crystal & space group & theory & result \\
\hline
triclinic Ho$_2$CuGe$_4$O$_{12}$ & P$\bar{1}$, no. 2 & r2SCAN meta-GGA & single-crystal elastic constant C11 138 GPa; single-crystal elastic constant C12 75.4 GPa; single-crystal elastic constant C13 85.9 GPa; single-crystal elastic constant C22 177 GPa; single-crystal elastic constant C23 84.2 GPa; single-crystal elastic constant C33 201 GPa \\
tetragonal TaNbMn & I4mm, no. 107 & r2SCAN meta-GGA & density of electronic states at ε$_F$ 0.39 per eV per atom \\
Ti2V4Au3C3 & C2/c & r2SCAN meta-GGA & density of electronic states at ε$_F$ 0.61 per eV per atom \\
triclinic K$_5$Tl(CO$_3$)Se$_3$ & P$\bar{1}$, no. 2 & r2SCAN meta-GGA & r2SCAN band gap before spin-orbit correction 1.98 eV \\
Au2B2Se3S & C2 & r2SCAN with spin–orbit coupling & valence-band spin splitting Δ$_v$ 77 meV; conduction-electron spin splitting 0.00 meV; conduction-band spin-splitting coefficient α 0.11 eV Å \\
triclinic C$_7$H$_{12}$Cl$_2$O & P$\bar{1}$, no. 2 & r2SCAN+rVV10 & nearest-neighbour C–H distance 1.09 Å; nearest-neighbour C–O distance 1.22 Å; nearest-neighbour C–Cl distance 1.78 Å \\
tetragonal Rb$_2$TiBr$_4$F$_2$ & I4/mmm, no. 139 & r2SCAN+rVV10 shifted to the HSE06 gap & calculated optical absorption onset relative to E$_g$ 0.28 eV; photon energy at which the direct absorption coefficient reaches 10 μm⁻¹ 3.14 eV; linear absorption coefficient (direct transitions, 589 nm) 0.00 per μm; ideal solar cell efficiency for a 0.5 μm thick absorber with direct absorption only 5.1 % \\
monoclinic CaTa$_6$C$_3$S$_6$ & C2/m, no. 12 & r2SCAN meta-GGA & plasma energy ħω_p 3.93 eV; v$_F$,rms 6.65 ×10⁵ m/s; ρ·λ 22.2 ×10⁻¹⁶ Ω m²; lowest free-carrier plasma energy 0.50 eV; largest intraband plasma frequency 4.81 eV; resistivity scaling figure of merit ρλ for the best axis 14.9 ×10⁻¹⁶ Ω m² \\
tetragonal Sr$_2$NF & I4$_1$/amd, no. 141 & r2SCAN meta-GGA & N 2p PDOS per atom integrated over occupied states 4.9; nitrogen 2p band centre (filled states only, valence band top at zero) -0.81 eV; F 2p PDOS per atom integrated over occupied states 5.8; fluorine 2p band centre (filled states only, valence band top at zero) -6.67 eV \\
orthorhombic TaV$_3$C$_2$ & Imma, no. 74 & r2SCAN meta-GGA & absorptive part ε$_2$ of the interband dielectric function averaged from 800 to 2500 nm 36 \\
RbAgNpS3 & Cmcm & r2SCAN+rVV10 & m$_h$* (∥ a) 1.9 m₀; effective hole mass along the crystallographic c axis 2.2 m₀; m$_h$* along b 19 m₀ \\
monoclinic C$_8$H$_4$Cu$_2$IN$_5$ & C2/c, no. 15 & r2SCAN+rVV10 & calculated band gap 1.5 eV \\